Calculations on InAl3AsP3 in Amm2, orthorhombic with r2SCAN meta-GGA yield a volume of 22.3 Å³ per atom.
Calculations on CdHg2Mn2O5 in R3m, rhombohedral with r2SCAN meta-GGA yield a volume of 15.3 Å³ per atom.
Calculations on MgZn5S4Se2 in P3m1 (-1% biaxial strain in the (0001) plane) with GGA-PBEsol yield a volume of 20.5 Å³ per atom.
Calculations on W3MoS5Se3 in P3m1, trigonal with rVV10 yield a volume of 19.6 Å³ per atom.
With N12, we obtain for BaHBrCl in Pm, monoclinic a volume of 26.6 Å³ per atom.
Calculations on CaEu2Zn2Ga in I4mm, tetragonal with PET-OMat-S (machine-learned potential) yield a volume of 25.9 Å³ per atom.
Calculations on BaCaAs2 in P-6m2, hexagonal (uniaxial [1-100] strain of -2%) with HSE06 hybrid DFT yield a volume of 31.2 Å³ per atom.
With r2SCAN meta-GGA, we obtain for ScZrSnC in P63mc, hexagonal a volume of 18.1 Å³ per atom.
With GGA-PBEsol, we obtain for Pt4Al7Sn in P-43m, cubic a volume of 17.7 Å³ per atom.
Calculations on Cu2CoCrO4 in C2/m (-2.4% biaxial strain in the (001) plane) with GGA-PBEsol yield a volume of 9.7 Å³ per atom.
Calculations on LaCoP in I41md, tetragonal with HSE06 hybrid DFT yield a volume of 18.5 Å³ per atom.
Calculations on MgZn2Hg2Te5 in Imm2, orthorhombic with HSE06 hybrid DFT yield a volume of 32.4 Å³ per atom.